Simulation summary

Experiment gives CdS (P63mc) a band gap of 2.42 eV (wurtzite, at Γ).
Q: What does GW (G₀W₀@LDA) give for hexagonal CdS?
A: The calculated VBM–CBM gap is 2.03 eV.

Task: estimate the DFT (PBEsol) result for ordered CdS0.25Se0.75 (Cm).
Answer: cell volume per atom 27.1 Å^3/atom

Q: What does PET-OMat-S (machine-learned potential) give for ordered MgTe0.25Se0.75 (P-43m)?
A: The Voigt–Reuss–Hill shear modulus is 14.26 GPa, the isotropic Young's modulus in the Voigt–Reuss–Hill (VRH) scheme is 38.40 GPa, the C11 is 53.21 GPa, the C12 is 35.75 GPa and the C44 is 19.82 GPa.

Task: estimate the PBE+D4 result for Al3P2As (Imm2).
Answer: lowest optical phonon frequency at Γ (imaginary shown as negative) 109.2 cm⁻¹

Task: estimate the PET-OMat-S (machine-learned potential) result for BaMnPb2 (I4/mmm) (remark: not the ground state).
Answer: C44 7.80 GPa, Poisson's ratio ν_H in the Hill approximation 0.319, polycrystalline longitudinal elastic wave velocity v_l 2.279 km s⁻¹, aggregate shear-wave velocity V_S 1.175 km s⁻¹ and Debye temperature from elastic constants 121.2 K

Task: estimate the MACE-MPA-0 (machine-learned potential) result for Hf2IrNbO8 (Cmm2).
Answer: cell volume per atom 12.3 Å^3/atom

Q: What does DFT (PBE) give for ordered Ge0.5Si0.5O2 (P21) (+3% strain applied along the [100] axis)?
A: The calculated VBM–CBM gap is 3.97 eV.

Q: What does DFT (r2SCAN) give for Cr2MnO4 (I41md) (remark: doubtful: it includes the strain energy of another functional's geometry)?
A: The heat of formation is -2.36 eV/atom.

Task: estimate the PBE+U+D3(BJ) result for AuCu3OS (R3m) (remark: doubtful: it relaxed to a cell whose proportions differ from the given one's by over 8%).
Answer: cell volume per atom 17.2 Å^3/atom

Task: estimate the DFT (PBEsol) result for ordered Ga0.5Al0.5As (P3m1).
Answer: calculated E_g (direct) 0.520 eV

Q: What does rev-vdW-DF2 give for BrINi (R3m)?
A: The heat of formation is -0.49 eV/atom.

Q: What does DFT (PBEsol) give for MgFeF4 (Cmmm) (-2.25% uniaxial strain along [001], other dimensions held) (remark: without LO-TO splitting)?
A: The highest optical phonon frequency at Γ is 526 cm⁻¹.

Task: estimate the SevenNet-l3i5+D3(BJ) (machine-learned potential) result for Al2LaLuO6 (P4/mmm) (remark: without LO-TO splitting).
Answer: highest optical phonon frequency at Γ 847 cm⁻¹

Experiment gives SiO2 (P41212) a = 4.971, c = 6.928 Å (α-cristobalite) and a density of 2.26 g/cm³ (cristobalite, X-ray density, phase in fly ash sintered at 1200 C, X-ray diffraction).
Task: estimate the DFT (PBEsol) result for α-cristobalite SiO2 (P41212).
Answer: cell parameter a 5.047 Å, c-axis lattice parameter 7.037 Å, calculated density 2.226 g/cm^3, mean nearest-neighbor separation 1.620 Å and smallest separation between any silicon atom and another atom 1.620 Å

Q: What does DFT (PBE) give for BaNi2P2 (I4/mmm) (+2% biaxial strain in the (001) plane, other dimensions held)?
A: The mean nearest-neighbor separation is 2.508 Å, the minimum distance from Ba to its nearest neighbors is 3.452 Å and the longest center-to-vertex distance in the Ba coordination polyhedron is 4.036 Å.

Measurements on unstrained La (hexagonal, P63/mmc) find a density of 6.15 g/cm³.
Task: estimate the DFT (PBEsol) result for hcp La (P63/mmc) (+2.4% strain applied along the [11-20] axis).
Answer: cell parameter a 3.675 Å, c-axis lattice parameter 5.896 Å, calculated density 6.605 g/cm^3 and strain averaged over the two transverse directions -0.541 %